Calculated properties

* Ca$_{2}$MgSbBi (No. 36): optB88-vdW (remark: doubtful: it includes the strain energy of another functional's geometry) formation energy -0.9 eV per atom
* Hf$_{2}$TiPt$_{2}$NiAl$_{3}$ (No. 38): HSE06 formation energy -1.0 eV per atom
* Sb$_{3}$AsS$_{6}$ (No. 26), two-dimensional (2D) nanosheet, 1 layer thick: SevenNet-l3i5+D3(BJ) (machine-learned potential) formation energy -0.2 eV per atom
* ZrSn$_{2}$Se$_{6}$ (No. 148): r2SCAN+D3(BJ) formation energy -0.7 eV per atom
* Fe$_{2}$Co$_{2}$Ni$_{3}$Au$_{5}$ (No. 8): r2SCAN formation energy 0.1 eV per atom
* Ca2Mn3ReO16 (Cm): r2SCAN+D3(BJ) formation energy -1.8 eV per atom
* Hf$_{2}$SnSe$_{6}$ (No. 12): r2SCAN (remark: doubtful: it includes the strain energy of another functional's geometry) formation energy -1.1 eV per atom
* Au$_{5}$Cu$_{2}$Ni$_{2}$ (No. 44): OFR2 (remark: doubtful: it includes the strain energy of another functional's geometry) formation energy 0.0 eV per atom